crystal & system & theory & Bader charge of the Ru atom in charge state -2 [e] \\
\hline
C-type dysprosium sesquioxide & Ru at an interstitial site & r²SCAN & -0.72 \\